{"formula": "AlN(0001) with 0.75 ML NH₂ + 0.25 ML NH₃ on the surface Al atoms", "case": "reaction N-H* + SiMe3(NMe2) → N-SiMe3* + HNMe2 (SiMe3(NMe2) = (dimethylamino)trimethylsilane), supercell area of 1.00 nm²", "xc": "r2SCAN+rVV10", "remark": "this method missed its lab check on barriers; a lower path may exist; the polar slab has an unscreened field", "ΔE‡ (from the adsorbed state) [eV]": 2.66, "apparent activation energy relative to the separated reactants [eV]": 2.04}